Computed values

Within r2SCAN meta-GGA, the V_Al–F complex in Mo3Al (Pm-3n, #223) (remark: not checked against measurements) is found to have a base-10 logarithm of the number of vacancies per host atom needed to bind half of the fluorine atoms at 100 °C of -36.2, a base-10 logarithm of the number of vacancies per host atom needed to bind half of the fluorine atoms at 400 °C of -20.5 and a base-10 logarithm of the number of vacancies per host atom needed to bind half of the fluorine atoms at 800 °C of -13.2.

Within r2SCAN+rVV10 on rescaled r2SCAN geometries, the V_Ta–F complex in TaN (P-6m2, #187) (remark: not checked against measurements) is found to have a base-10 logarithm of the number of vacancies per host atom needed to bind half of the fluorine atoms at 100 °C of -48.4, a base-10 logarithm of the number of vacancies per host atom needed to bind half of the fluorine atoms at 400 °C of -27.3 and a base-10 logarithm of the number of vacancies per host atom needed to bind half of the fluorine atoms at 800 °C of -17.5.